DFT results

Formula	Symmetry	Theory	C11 [GPa]	C12 [GPa]	C13 [GPa]	C22 [GPa]	C23 [GPa]	C33 [GPa]
GaAl3O6	P-1, No. 2	DFT-r2SCAN	401	69.2	170	406	124	273